Simulation summary

* MgO (space group Fm-3m), Ti on Mg's site next to a vacancy of Mg, charge +1, spin 1/2, about Cs symmetry, nucleus: O with 6 Mg at 2.08 to 2.14 Å, 2.93 Å from the atom with the most spin: DFT-HSE06 (remark: HSE06, which gave the structure, may spread the hole too far) smallest-magnitude principal value of the ¹⁷O hyperfine tensor 3.38 MHz, oxygen-17 hyperfine interaction tensor eigenvalue with the middle absolute value 3.41 MHz, ¹⁷O HFC principal value Aii (greatest in magnitude) -15.3 MHz, core contribution to the ¹⁷O Fermi contact term 5.07 MHz